DFT results

Ru(CH2C(CH)CH2)(CO)3* → Ru(CO)3* + CH2C(CH)CH2* on Ru(0001) | harmonic transition-state theory on optB88-vdW//rev-vdW-DF2 (remark: the same calculation in rev-vdW-DF2 missed its lab check on barriers; a ligand is bound by another atom than usual; only an estimate, as no saddle converged) | log10 of the forward rate coefficient in s⁻¹ at 200 °C 8.9 | log10 of the forward rate coefficient in s⁻¹ at 300 °C 9.8 | log10 of the forward rate coefficient in s⁻¹ at 400 °C 10.4
*MoOCl → *MoCl + *O over Mo(110) | harmonic transition-state theory on RPBE//rev-vdW-DF2 | log10 of the forward rate coefficient in s⁻¹ at 200 °C 7.7 | log10 of the forward rate coefficient in s⁻¹ at 300 °C 8.6 | log10 of the forward rate coefficient in s⁻¹ at 400 °C 9.2 | log10 of the site-normalized backward rate constant in s⁻¹ at unit coverages, 300 °C 7.7
cyclo[CH2CH2CH2CH2CH]_ads → cyclo[CH2CH2CH2CHCH]_ads + H_ads at the rhodium (111) surface | harmonic transition-state theory on rev-vdW-DF2 (remark: this method missed its lab check on barriers; the saddle is mainly another motion than the bond's breaking) | log10 of the forward rate coefficient in s⁻¹ at 200 °C 10.2 | log10 of the forward rate coefficient in s⁻¹ at 300 °C 10.7 | log10 of the forward rate coefficient in s⁻¹ at 400 °C 11.0 | log10 of the site-normalized backward rate constant in s⁻¹ at unit coverages, 300 °C 5.9
*CH3 → *CH2 + *H over Ir(211) | harmonic transition-state theory on optB88-vdW//rev-vdW-DF2 (remark: the same calculation in rev-vdW-DF2 missed its lab check on barriers) | log10 of the forward rate coefficient in s⁻¹ at 200 °C 11.9 | log10 of the forward rate coefficient in s⁻¹ at 300 °C 12.2 | log10 of the forward rate coefficient in s⁻¹ at 400 °C 12.3 | log10 of the site-normalized backward rate constant in s⁻¹ at unit coverages, 300 °C 7.8
Ti(NH)Cl2* dissociation to TiNCl2* + H* on the TiN(100) surface exposing both N and Ti | harmonic transition-state theory on optB88-vdW//rev-vdW-DF2 (remark: the same calculation in rev-vdW-DF2 missed its lab check on barriers) | log10 of the forward rate coefficient in s⁻¹ at 200 °C -0.2 | log10 of the forward rate coefficient in s⁻¹ at 300 °C 1.9 | log10 of the forward rate coefficient in s⁻¹ at 400 °C 3.5 | log10 of the site-normalized backward rate constant in s⁻¹ at unit coverages, 300 °C 7.1
CH3C(CH3)N + O → CH3C(CH2)N + OH reaction with all species adsorbed on Co(0001) | harmonic transition-state theory on RPBE//rev-vdW-DF2 | log10 k_fwd (s⁻¹ per site, unit coverages) at 200 °C 2.9 | log10 k_fwd (s⁻¹ per site, unit coverages) at 300 °C 4.6 | log10 k_fwd (s⁻¹ per site, unit coverages) at 400 °C 5.8 | log10 of the site-normalized backward rate constant in s⁻¹ at unit coverages, 300 °C 9.0